Simulation summary

BiCuSeO (P4/nmm), at 2.5 GPa / DFT-r2SCAN / ΔV/V: -2.729 %
1T-PdTe2, at 2 GPa / DFT-r2SCAN / ΔV/V: -3.476 %